First-principles data

Formula & Space group & System & Functional & E_strained − E_unstrained [meV atom⁻¹] & Mean in-plane stress σ∥ (positive = tensile) [GPa] \\
\hline
orthorhombic CoNiSi2 & Pmc21, orthorhombic & -1.6% biaxial strain in the (001) plane & PET-OMat-S (machine-learned potential) & 5.168 & -4.442 \\